Simulation summary

Crystal & Symmetry & System & Method & Remark & Formation energy per atom [eV/atom] \\
\hline
SrPdFeBi2 & F222 & - & MS-B86bl & doubtful: it includes the strain energy of another functional's geometry & -0.29 \\
ordered MgSe₀.₁₂₅Te₀.₈₇₅ & Fmm2 & - & DFT-r2SCAN & - & -1.10 \\
Na2 Se4 Sn1 Sr1 & I-42m & - & rMS-RPBEl & - & -1.09 \\
Ca1 Cd1 Cu4 O6 & P2₁/m & - & r²SCAN+rVV10 & - & -1.23 \\
MgCd3ZnS3Se2 & P1 & P1 order with 47% unlike pairs & r²SCAN+SOC & doubtful: it includes the strain energy of another functional's geometry & -0.97 \\
S4 Sn1 Te2 Ti2 & Cm & - & DFT-HSE06 & doubtful: it includes the strain energy of another functional's geometry & -0.88 \\
MgCdY6In4 & P4/mmm & - & DFT-PBEsol & - & -0.47 \\
MnN2O2 & P-3m1 & - & RPA@r²SCAN & - & -1.03 \\
Cu4 Pd1 & Immm & - & r²SCAN+SOC & doubtful: it includes the strain energy of another functional's geometry & -0.06 \\
BaLa2O4 & Cmcm & - & DFT-r2SCAN & - & -3.46 \\
Ag2 Tl3 Zn3 & R32 & - & DFT-r2SCAN & - & 0.21 \\
CsAcTe2 & P63/mmc & - & SCAN+rVV10 & - & -1.68 \\